Calculated properties

Q: What does HSE06 give for Na2BeSnP2 in No. 156?
A: The mean electron effective mass is 0.41 electron masses.